Calculations on ScSrSb (I4/mmm, #139) with GAM yield a density of states within about 0.4 eV of the Fermi energy of 1.142 states/eV per atom. Calculations on Sn4Ga3MgSr2 (C222, #21) with r2SCAN yield a density of states within about 0.4 eV of the Fermi energy of 0.323 states/eV per atom. Calculations on a K atom occupying a Ba lattice site (KBa) in ordered Ba0.5Sr0.5 (P6_3/mmc, #194) (1 of 18 replaced) with r²SCAN+D3(BJ)-ATM yield a density of states within about 0.4 eV of the Fermi energy of 1.437 states/eV per atom. Calculations on a neutral C monovacancy (VC) (next to 2 Hf and 4 Ti) in Ti2Hf3C2N3 (Imm2, #44) (periodic cell with 50 atoms) with HSE06 yield a density of states within about 0.4 eV of the Fermi energy of 0.235 states/eV per atom.